Calculated properties

## anatase-type TiO2 with Si occupying 1 of the Ti sites in 8 formula units, (101) film at +2% biaxial strain, space group Cm, the ideal anatase cell's axes, single domain at 0 K and fixed strain
GGA-PBEsol results
remark: the same calculation in r2SCAN+rVV10 missed its lab check
average static dielectric constant: 47.4
through-thickness static relative permittivity: 37.1
a-axis static dielectric constant: 40.3
static permittivity ε_b: 75.9
c-axis static dielectric constant: 26.1

## amorphous oxide with a metal composition of In:Ga:Zn = 4:2:3, Zn atom (bonded to 4 O; 2.78 Å from the defect) at interstitial H (charge -1; as a hydroxyl; nearest metals In at 2.6 Å, In at 2.8 Å, Zn at 2.8 Å, In at 2.9 Å and Zn at 3.0 Å)
r²SCAN results
remark: such values missed their lab check; a learned potential made the glass; it may ionize in a larger cell; metals trap two of the electrons, and in HSE06 such forms are almost never as stable as charge +1; the sign means little, as η is near 1
⁶⁷Zn quadrupolar coupling constant C_Q: 19.6 MHz
EFG tensor asymmetry: 0.92

## Ga2O3 (amorphous), O atom (bonded to 3 Ga; to 4 Ga without the defect; 1.96 Å from the defect) at an O vacancy (charge +2; the missing O was bonded to 3 Ga; nearest metals Ga at 1.9 Å, Ga at 2.1 Å, Ga at 2.3 Å, Ga at 3.0 Å and Ga at 3.1 Å)
HSE06 on r2SCAN geometries results
remark: such values missed their lab check; a learned potential made the glass; includes a lasting rearrangement of the glass
electric quadrupole coupling constant C_Q of the O-17 nucleus: 5.71 MHz

## diffusion of O along the Σ9 (114)[1-10] symmetric tilt grain boundary of fcc Rh
RPBE results
remark: the same calculation in r2SCAN missed its lab check
Q along [1-10] (formation + migration): 0.89 eV
Q along [22-1] (formation + migration): 1.68 eV
change in diffusion activation energy from bulk to boundary (direction of lowest activation energy): -0.44 eV
E_a,gb(min) − E_a,bulk + ΔE_seg: -1.57 eV

## Cu/o-Hf0.5Zr0.5O2/Cu stack in short circuit ((001)-oriented Pca2_1 film, (110)-oriented metal), 8 cation layers, ordered cation arrangement, fcc copper pseudomorphic to the film, single ferroelectric domain, abrupt junctions, P relative to centrosymmetric cubic fluorite
PBEsol with a finer k-mesh on r2SCAN+rVV10 geometries results
remark: the same calculation in r2SCAN+rVV10 missed its lab check; includes any change in the interface's bonding
change in the interfacial barrier E_C − E_F on ferroelectric switching (P away from minus toward the electrode): -0.10 eV

## β-Si3N4 (space group No. 176), Va_Si center, q = -1, S = 1/2, approximately C1 symmetry
r2SCAN on HSE06 geometries results
spin population summed over all N atoms: 0.99 electrons
spin population summed over all Si atoms: 0.01 electrons

## Mo at the Σ7 (0001) twist grain boundary in hcp Ru, substituting on the most open Ru site, one solute atom per 1.33 nm²
r²SCAN results
remark: this method missed its lab check
solute segregation energy, referenced to a substitutional site in bulk Ru (negative values favour segregation): -0.12 eV

## pristine cobalt (0001) substrate, surface Co atom (bonded to 9 Co, and to C of the adsorbate; 0.1 Å above the adsorbate-free surface's top heavy atom; one of 5 alike) beside the adsorbed product of the step Ru(dmbd)(CO)3 → Ru(dmbd)(CO)2* + CO* (dmbd = 2,3-dimethylbutadiene), coverage = 1.19/nm2
RPBE ΔSCF on r2SCAN+rVV10 geometries results
remark: its lab check passed, but had no case like this; its calibration, in a metal, may not carry over; the product may have lower forms; about the mean of a spin-split line
Co 2p3/2 BE (vs. E_F, one-point calibration to experiment): 778.18 eV

## gaseous Ti(NEtMe)3⁻, triplet, anion of: tris(ethylmethylamido)titanium
r2SCAN-D4//ωB97X-D3(BJ) results
remark: the singlet is spin-contaminated, so the true gap is probably about twice this
relative electronic energy of the singlet (triplet = 0): 0.15 eV

## 1T-HfS2 (space group No. 164), As_Hf center
DD-RSH-CAM results
remark: a further charge may be stable; this method missed its lab check
highest stable charge state: 0.00 e
lowest thermodynamically stable charge state: -1 e

## interstitial Al in amorphous TiO2, q = +3, average of the lowest-energy sites of the cells
r²SCAN results
remark: this method missed its lab check; a learned potential made the glass
shortest interatomic distance from Al: 1.81 Å

## gas-phase reaction WF3 → WF2 + F
a collision-limit estimate on PBE0-D3(BJ) results
remark: not checked against measurements; spin-orbit coupling is treated only roughly; a ground state's spin is unsure
log10 of the upper limit to the high-pressure-limit rate constant (s⁻¹) at 200 °C: -44.4
log10 of the upper limit to the high-pressure-limit rate constant (s⁻¹) at 300 °C: -34.0
log10 of the upper limit to the high-pressure-limit rate constant (s⁻¹) at 400 °C: -26.7

## a free-standing (101) film of 8 cation layers cut from polar orthorhombic (Pca21) HfO2, polar axis c, with 2 × (F⁻ added on the positive face and O replaced by F on the negative face) per 36 Å² cell
r2SCAN+rVV10 results
remark: not checked against measurements; it may have no barrier to the lower form; only metastable; the k-mesh can miss a band edge
electron affinity (EA) based on the bulk conduction band edge, on the face with positive polarisation charge: 2.48 eV
depth of the bulk conduction band minimum below the vacuum level of the negative polar face: 2.01 eV

## (Sc, P) co-doped monoclinic HfO2 (P21/c) with 9.38% Sc and 9.38% P on the cation sites, fully relaxed, single Hf26Sc3P3O64 SQS
r²SCAN results
mean static dielectric constant at fixed strain: 17.3
lowest principal clamped static permittivity ε^S: 15.3
intermediate principal low-frequency dielectric constant at constant strain, ionic plus electronic: 16.4
largest principal low-frequency dielectric constant, clamped (fixed strain): 20.1

## isolated neutral Fe–Pt diatomic system, lowest electronic state found, positive when Pt carries the partial positive charge
scalar-relativistic r2SCAN results
dipole moment at a separation of 0.7 Å: -1.19 D
dipole moment at a separation of 0.8 Å: -1.15 D
dipole moment at a separation of 0.9 Å: -1.11 D
dipole moment at a separation of 1 Å: -0.97 D
dipole moment at a separation of 1.1 Å: -0.56 D
dipole moment at a separation of 1.2 Å: 1.52 D

## TiN, interstitial He diffusion, path: the lowest for long-range travel
GGA-PBEsol results
remark: not checked against measurements
lowest principal value of the elastic dipole difference, saddle point minus orientation-averaged ground state (positive = expansive): -8.4 eV
middle principal value of the elastic dipole difference between the transition state and the orientational average of the ground state, positive for expansion: 6.4 eV
ΔP_max, largest principal elastic dipole of the transition state after subtracting the orientation-averaged ground-state dipole (positive for dilatation of the crystal): 13.6 eV